Calculations on rhombohedral GaAlIn2O6 in R3 with PBE0 (remark: doubtful: it includes the strain energy of another functional's geometry) yield an InAlO3–InGaO3 mixing energy (R32 endmembers as reference) of -1.331 meV atom⁻¹.